First-principles data

DFT (PBEsol) run on Mg2O3Zn(10-10) (space group P-3m1, trigonal), t_film = 5.2 Å finished: surface energy σ = 2.32 J/m²
DFT (PBEsol) run on GaPd2Sb(100) (space group Pmn21, orthorhombic), t_film = 5.6 Å finished: surface energy σ = 1.17 J/m²
r2SCAN meta-GGA run on O4SiTi(100) (space group Cmmm, orthorhombic), t_film = 9.4 Å finished: surface energy σ = 0.99 J/m²
DFT (PBEsol) run on HfZr3N4 (space group Imm2), (100) surface, 7.9 Å film finished: surface energy σ = 2.81 J/m²